DFT results

At the r2SCAN level, a neutral Sr interstitial (Sr_i) in NaCl-type SrO (32-atom cell, Sr-rich) shows a formation energy of 7.26 eV.
According to PBEsol, a neutral C-on-Ge antisite (C_Ge) in Si2CGe in R3m (28-atom cell) has a density of states within about 0.4 eV of the Fermi level of 0.228 states/eV per atom.
According to LDA, the (11-20) InAl2BP4 surface in P3m1 (3.8 Å film) has a calculated smallest direct gap of 1.242 eV.
According to PBE+D3(BJ), a neutral Se-on-W antisite in NbWSe4 in P-6m2 (24-atom cell, from the pure elements) has a formation energy of 4.18 eV.
At the r2SCAN level, Cu2In2STe2Se in P1 (remark: doubtful: it includes the strain energy of another functional's geometry) shows a formation energy of -0.47 eV per atom.
At the PBE level, the (11-20) InGaAlAs3 surface in P3m1 (10.4 Å film) shows a surface energy of 0.52 J/m².
According to PBEsol, the (010) surface of VW in Cmmm (11.0 Å film) has a density of states within about 0.2 eV of the Fermi level of 0.875 states/eV per atom.
At the LDA level, a film, in (0001) orientation, of Ag2Cu (about 13 Å thick ({111} on the underlying cubic axes), with Cd for the outermost Ag) shows a density of states within about 0.2 eV of the Fermi level of 0.298 states/eV per atom.
At the PBEsol level, a neutral Mg-on-Pd antisite (Mg_Pd) (12-fold site) in MgPd5P in P4/mmm (28-atom cell) shows a density of states within about 0.4 eV of the Fermi level of 0.243 states/eV per atom.
At the PBE level, the (11-20) MoP surface in P-6m2 (14.6 Å film) shows a work function of 4.55 eV.
At the r2SCAN level, a neutral Ge vacancy (site 1 of 2) in Ge3SiO8 in C2/m (48-atom cell, from the pure elements) shows a formation energy of 11.96 eV.
At the WC level, the (111) surface of fluorite-type CoSi2 in Fm-3m (18.4 Å film) shows a work function of 5.06 eV. Measurements on CoSi2 (Fm-3m) find a work function of 4.62 eV (polycrystal).